First-principles data

According to rSCAN, O2Ti (#154) has an energy per atom referenced to the P3121 structure of 0.00 meV/atom.
According to rSCAN, fluorite-type O2Si (remark: doubtful: it includes the strain energy of another functional's geometry) has an energy per atom referenced to the P3121 structure of 1291 meV/atom.
According to SCAN, Te (#65) (remark: doubtful: it includes the strain energy of another functional's geometry) has an energy per atom referenced to the P3121 structure of 27.81 meV/atom.